- Li3PmTb2S6 (C2/m, monoclinic): r2SCAN meta-GGA mean Bader charge on lithium atoms 0.91 e, mean Bader charge on promethium atoms 1.94 e, mean Bader charge on terbium atoms 1.94 e, mean Bader charge on sulfur atoms -1.43 e
- K2Nb3Cl9 (C2/m, monoclinic): r2SCAN meta-GGA r²SCAN energy gap without spin-orbit interaction 1.17 eV
- AgTe3 (Im-3m): r²SCAN+rVV10 number of 4d electrons per silver atom in filled states 9.9, Ag 4d-band center vs. EF (occupied states) -4.08 eV, number of 5s electrons per tellurium atom in filled states 1.9, Te 5s-band center vs. EF (occupied states) -11.53 eV, number of 5p electrons per tellurium atom in filled states 4.2, Te 5p-band center vs. EF (occupied states) -3.28 eV
- YScMg6 (P4/mmm, tetragonal): r2SCAN meta-GGA number of 4d electrons per yttrium atom in filled states 3.0, Y 4d-band center vs. EF (occupied states) -1.01 eV, number of 3d electrons per scandium atom in filled states 2.3, Sc 3d-band center vs. EF (occupied states) -0.79 eV
- Sr2Mg12Pt7 (P-6, hexagonal): r2SCAN meta-GGA mean Sr Bader volume 19.4 Å^3, mean Mg Bader volume 6.6 Å^3, mean Pt Bader volume 43.1 Å^3
- C7H7ClN2S (P-1, triclinic): r²SCAN+rVV10 VB1–VB2 splitting 0.01 eV
- Ta5Cr4Al (P4/mmm, tetragonal): r2SCAN meta-GGA ρλ product along the least favorable axis 106 ×10⁻¹⁶ Ω m²
- LaMg2 (P6/mmm, hexagonal): r2SCAN meta-GGA absorption cross section per unit volume of a small sphere in water from 400 to 700 nm 19 μm²/μm³, absorption cross section per unit volume of a small sphere in water from 700 to 1350 nm 4.6 μm²/μm³
- MnInBr2F (P4/mmm, tetragonal): r²SCAN+U+rVV10 splitting between the top valence band and the next same-spin band 0.33 eV
- W2MoAl8 (C2/m): r2SCAN meta-GGA bulk modulus B 160 GPa
- Zr3NiIr2ZnIn2 (Amm2, orthorhombic): r2SCAN meta-GGA (remark: metallic, and in good metals electrons carry most of the heat) K/μ 2.58, vl 4.68 km/s, shear-wave speed cs 2.37 km/s, average sound velocity 2.65 km/s, θD 302 K, minimum lattice contribution to the thermal conductivity 0.77 W/m-K
- YAuGa3 (I4mm, tetragonal): r2SCAN meta-GGA plasma frequency 4.29 eV, vF,rms 8.98 ×10⁵ m/s, bulk resistivity × electron mean free path 25.3 ×10⁻¹⁶ Ω m², smallest principal plasma frequency 2.63 eV, maximum plasma frequency 4.92 eV, resistivity–mean free path product along the best axis 19.6 ×10⁻¹⁶ Ω m²
- Ta4MoFe (P4/mmm, tetragonal): r2SCAN meta-GGA magnitude of the Fe spin magnetic moment with spin-orbit coupling 1.61 Bohr magnetons
- Zr4CoGa12 (Im-3m, cubic): r2SCAN meta-GGA mean Bader charge on zirconium atoms 1.38 e, mean Bader charge on cobalt atoms -0.52 e, mean Bader charge on gallium atoms -0.42 e
- Sc6HfAl (P4/mmm, tetragonal): r2SCAN meta-GGA mean Bader charge on scandium atoms 0.90 e, mean Bader charge on hafnium atoms -2.75 e, mean Bader charge on aluminum atoms -2.18 e
- Y2Ni2Ir2P3 (I-4m2, tetragonal): r2SCAN meta-GGA (remark: metallic, and in good metals electrons carry most of the heat) K/μ 2.01, vl 5.63 km/s, shear-wave speed cs 3.08 km/s, average sound velocity 3.44 km/s, θD 408 K, minimum lattice contribution to the thermal conductivity 1.0 W/m-K
- La5MgCo2 (Immm): r2SCAN meta-GGA absorption cross section per unit volume of a small sphere in water from 400 to 700 nm 17 μm²/μm³, absorption cross section per unit volume of a small sphere in water from 700 to 1350 nm 5.1 μm²/μm³
- Pb3Po2I2 (C2/m, monoclinic): r²SCAN+rVV10 Po-site Vzz -10.4 ×10²¹ V/m², asymmetry parameter η of the Po EFG tensor 0.10, I-site Vzz 11.3 ×10²¹ V/m², asymmetry parameter η of the I EFG tensor 0.05, magnitude of the I quadrupole coupling constant 189 MHz, frequency of the uppermost I NQR line 56.6 MHz
- C8H20NiO8 (P-1, triclinic): r²SCAN+rVV10 distance to the convex hull 55 meV atom⁻¹, energy of cohesion 4.35 eV per atom, crystallographic density Dx 1.75 g cm⁻³
- zinc molybdenum oxide (P21/c, monoclinic): r2SCAN meta-GGA band-gap shift per unit pressure -45.0 meV/GPa, theoretical derivative of the band gap with respect to ln V 2.35 eV, theoretical rate of change of the minimum vertical gap with the natural logarithm of volume 2.23 eV, inverse volume compressibility 52.2 GPa
- CsI2 (C2/m, monoclinic): r²SCAN+rVV10 cell volume per atom 55.0 Å³ per atom
- RbCdScS3 (P21/m): r²SCAN+rVV10 electron effective mass along b 0.46 m_e, me*[100] 1.5 m_e, out-of-plane (⊥ ab) electron effective mass m* 29 m_e
- CaY2HfAs4 (P2/m): r2SCAN meta-GGA magnitude of the Hf quadrupole coupling constant 663 MHz, frequency of the uppermost Hf NQR line 141 MHz
- GeV4Se4S4 (F-43m, cubic): r2SCAN meta-GGA Ge-site Vzz -0.17 ×10²¹ V/m², asymmetry parameter η of the Ge EFG tensor 0.00, magnitude of the Ge quadrupole coupling constant 0.815 MHz, frequency of the uppermost Ge NQR line 0.136 MHz, V-site Vzz 2.73 ×10²¹ V/m², asymmetry parameter η of the V EFG tensor 0.49
- Cs3TlTh2Te6 (C2/m, monoclinic): r²SCAN+rVV10 formation enthalpy -1.32 eV per atom
- V3Ni12Ga (P4/mmm, tetragonal): r2SCAN meta-GGA cell volume per atom 10.9 Å³ per atom
- Ca3MgTe4 (P4/mmm, tetragonal): r²SCAN+rVV10 K/μ 1.54, vl 4.27 km/s, shear-wave speed cs 2.52 km/s, average sound velocity 2.79 km/s, θD 266 K, minimum lattice contribution to the thermal conductivity 0.53 W/m-K
- SrPd6Ge4 (P-6m2, hexagonal): r2SCAN meta-GGA real part of the dielectric constant at a wavelength of 633 nm -0.02, imaginary relative permittivity (2nk) at 633 nm 15
- TaVAl2 (P4/mmm, tetragonal): r2SCAN meta-GGA theoretical Eg^SOC 0.00 eV
- MgZrPd4Zn2 (P4/mmm, tetragonal): r2SCAN meta-GGA NN Mg–Pd separation 2.70 Å, NN Pd–Zn separation 2.70 Å, NN Zr–Pd separation 2.75 Å
- CsK2NbO4 (I-42m, tetragonal): r2SCAN meta-GGA me* 0.59 m_e
- Y2NBr2Cl (C2/m): r²SCAN + spin-orbit coupling spin-splitting energy ΔE (VB) 0.00 meV, valence-band spin-splitting constant 0.00 eV Å, CB spin splitting 0.00 meV, conduction band spin splitting parameter αc 0.00 eV Å